DFT results

crystal; symmetry; case; method; remark; result
C2 N1 Nb1 W2; Amm2; -; LAK; -; density of states N(E) averaged over approximately E_F ± 0.2 eV 0.095 states/eV per atom
Cu1 Ni1 Te1; F-43m; -3% biaxial strain in the (001) plane, other dimensions held; HISS+SOC; without LO-TO splitting; highest phonon wavenumber at q = 0 (without LO–TO splitting) 257 cm^-1
Br4 Hg1 Pb1 Tl2; C2/m; -; PBEsol; -; calculated smallest valence-to-conduction band gap at the same k-point 1.932 eV
CaF2-type nickel disilicide; -; +2.4% biaxial strain in the (111) plane; LDA; without LO-TO splitting; highest phonon wavenumber at q = 0 (without LO–TO splitting) 337 cm^-1
As2 Mg1; I4122; at 1 GPa; r2SCAN; -; dilatation ΔV/V -2.226 %
delafossite silver indium oxide; R-3m; +2.4% uniaxial strain along [1-100], other dimensions held; r2SCAN; -; "E(ε) − E(0) 4.641 meV atom⁻¹; uniaxial stress (tension positive) 4.119 GPa"
Au1 Cs1 Rb1 Sb1; P21/m; -; AM05; -; calculated E_g 0.98 eV
zincblende zinc oxide; -; +1.2% uniaxial strain along [001]; PBEsol; -; "E(ε) − E(0) 0.279 meV atom⁻¹; uniaxial stress (tension positive) 0.682 GPa"